a-InGaZnO (In:Ga:Zn = 2:3:1), Zn atom (bonded to 4 O; 2.33 Å from the defect) at interstitial H (charge -1; as a hydroxyl; nearest metals Zn at 2.3 Å, Ga at 2.5 Å, In at 2.7 Å, In at 3.0 Å and Ga at 3.1 Å) by LAK on r2SCAN geometries (remark: such values missed their lab check; a learned potential made the glass; it may ionize in a larger cell; metals trap two of the electrons, and in HSE06 such forms are almost never as stable as charge +1; includes a lasting rearrangement of the glass) → quadrupole coupling C_Q of ⁶⁷Zn 41.7 MHz
HfZrO4 (Pc), F on O's site next to Y on Hf's site, polar orthorhombic phase, Hf and Zr in alternate (001) planes, charge 0, on the O site with 2 Hf at 2.04 to 2.13 Å and 1 Zr at 2.17 Å by r2SCAN meta-GGA (remark: such values missed their lab check) → initial-state O 1s binding-energy shift from the perfect crystal (one atom 4.8 Å from the defect's centre) 0.19 eV, initial-state O 1s binding-energy shift from the perfect crystal (one atom 4.9 Å from the defect's centre) 0.19 eV
neutral complex [Sn(C2H3O2)2(OH)2(H2O)2] in water, octahedral, singlet, ligand bound by 2 carboxyl O; ligand, in any protonation state: acetate by B3LYP-D4/C-PCM with 12 explicit outer waters → mean bond length from Sn to the ligand's carboxyl O 2.133 Å, mean bond length from Sn to hydroxide 2.026 Å, mean bond length from Sn to water 2.125 Å, number of hydrogen bonds donated to the outer waters 4, number of hydrogen bonds accepted from the outer waters 7
Si-C bond of Si(OH)3-CF3 cleaved by water in aqueous solution (a cluster model of an as-made or plasma-treated low-k film), pure water, 3 explicit water molecules added, associative alternative to the lowest pathway identified by LC-ωPBE-D3(BJ)/SMD//B3LYP-D4 (remark: this method missed its lab check) → Gibbs energy barrier at 25 °C (largest rise from the reactants or any minimum reached first) 106.5 kJ/mol
product complex of the gas-phase ligand exchange Ti(CH3)CpCl2 + Al(CH3)3 → Ti(CH3)2CpCl + Al(CH3)2Cl, spin-zero state by ωB97M-V//ωB97X-D3(BJ) (remark: not checked against measurements) → enthalpy at 298 K relative to the separated reactants -69.5 kJ/mol
rhombohedral AlLaO3 (R-3c), magnesium-for-aluminum substitution (Mg_Al) by HSE06 hybrid DFT → distance from the Mg atom to its nearest neighbour, O (charge +1) 1.95 Å, displacement of the Mg atom from the lattice site (charge +1) 0.06 Å, distance from the Mg atom to its nearest neighbour, O (charge 0) 1.98 Å, displacement of the Mg atom from the lattice site (charge 0) 0.03 Å, distance from the Mg atom to its nearest neighbour, O (charge -1) 2.00 Å, displacement of the Mg atom from the lattice site (charge -1) 0.00 Å
the gas-phase ligand exchange Ta((CH3)3CN)(N(CH3)2)3 + SiH(CH3)3 → TaH((CH3)3CN)(N(CH3)2)2 + Si(CH3)3(N(CH3)2) by transition-state theory with Eckart tunneling on ωB97M-V//ωB97X-D3(BJ) (remark: not checked against measurements) → log10 of the reaction probability per collision (100 °C, high-pressure limit) -14.1, log10 of the reaction probability per collision (200 °C, high-pressure limit) -12.7, log10 of the reaction probability per collision (300 °C, high-pressure limit) -11.8, log10 of the reaction probability per collision (400 °C, high-pressure limit) -11.1
amorphous Ga-Zn oxide (Ga:Zn = 1:5), O atom (bonded to 1 Ga and 2 Zn; 2.75 Å from the defect) at an O vacancy holding one H (charge +1; as H on metal; the missing O was bonded to 1 Ga and 3 Zn; nearest metals Ga at 1.7 Å, Zn at 2.0 Å, Zn at 2.3 Å, Zn at 2.4 Å and Zn at 3.4 Å) by r2SCAN meta-GGA (remark: such values missed their lab check; a learned potential made the glass) → quadrupole coupling C_Q of ¹⁷O 4.85 MHz, field-gradient asymmetry η 0.26